Computed values

1. Sr₂CaTi₂O₇ in I4mm, +0.75% uniaxial strain along [001]: PBE computed Eg (direct) 2.185 eV